We ran r²SCAN+rVV10 on Ta$_{2}$VO$_{6}$(010) [C2/m, no. 12] (slab thickness = 3.7 Å) and found that its net spin moment is 0.33 μB/atom.
When the neutral point defect V$_{N}$ (site 6 of 6) in GaAl$_{5}$N$_{6}$ [P3m1, no. 156] (48-atom host supercell) is calculated with AM05 (remark: doubtful), the total magnetization of the cell is 0.182 μ_B and the maximum atom-resolved spin moment is 0.036 μ_B.
We ran optB88-vdW on SnPtSe$_{4}$ [P$\bar{3}$m1, no. 164] and found that its near-Fermi-level density of states (DOS, window half-width ≈ 0.4 eV) is 0.194 states/eV per atom.
We ran r²SCAN on TiTa$_{2}$NbMo$_{4}$(11$\bar{2}$0) [R$\bar{3}$m, no. 166] (slab thickness = 11.3 Å) and found that its workfunction is 4.62 eV.
When the point defect O$_{Cl}$ in K$_{4}$HClBr$_{2}$ [P2/m, no. 10] (1 out of 4) is calculated with HISS (remark: doubtful), the calculated largest energy gap near the Fermi level is 3.356 eV.
When KScSe$_{2}$ [P$\bar{3}$m1, no. 164] is calculated with LDA (remark: doubtful: it includes the strain energy of another functional's geometry), the E$_{form}$ is -1.66 eV/atom.
When a 2D sheet of Sn$_{4}$PtS$_{3}$Se$_{7}$ [Cm, no. 8] (1 monolayer) is calculated with r²SCAN+rVV10, the average nearest-neighbour interatomic distance is 2.576 Å, the height difference Δz between the highest and lowest atoms is 3.228 Å, the cell length a is 3.749 Å and the unit-cell parameter b is 32.25 Å.
We ran rMS-RPBEl on a 2D sheet of WMoSeTe$_{3}$ (remark: doubtful) and found that its EA is 3.85 eV.
When Mg$_{2}$CdHg$_{4}$Te$_{7}$ [R3m, no. 160] is calculated with r²SCAN, the cell length a is 4.634 Å and the c lattice constant is 78.99 Å.
When Pb substituting for Nb in HfNb2Mo8 [C2/m] (25% Pb) is calculated with HSE12s+SOC, the near-Fermi-level density of states (DOS, window half-width ≈ 0.4 eV) is 0.521 states/eV per atom.
When a neutral Ti vacancy in Hf2Ti2C3N [R-3m] (32-atom cell, from the pure elements) is calculated with HSE06 (remark: doubtful: it includes the strain energy of another functional's geometry), the formation energy E$_{f}$ is 7.42 eV.
When MgSc$_{6}$Sn [P$\bar{6}$m2, no. 187] is calculated with LDA, the E$_{form}$ is -0.25 eV/atom.
We ran SevenNet-l3i5 (machine-learned potential) on a neutral Ag vacancy (site 2 of 2) in SrAg2SnS3Se [P1] (32-atom cell, from the pure elements) and found that its formation energy E$_{f}$ is 0.15 eV.
We ran r²SCAN on Mg3TiCo2Rh2 [P-4m2] and found that its atomic volume is 13.9 Å3/atom.
When Ga$_{2}$Al$_{2}$NP$_{3}$ [Cm, no. 8] is calculated with PET-OMAD-S+D3(BJ) (machine-learned potential), the lowest Γ-point phonon frequency excluding acoustic modes (imaginary reported as negative) is 77.36 cm^-1.
When Fe$_{6}$Ga$_{2}$Al(100) [C2/m, no. 12] (slab thickness = 5.9 Å) is calculated with PBEsol, the near-Fermi-level density of states (DOS, window half-width ≈ 0.2 eV) is 0.628 states/eV per atom, the spin polarisation near the Fermi level is -36.32 % and the maximum atom-resolved spin moment is 2.878 μ_B.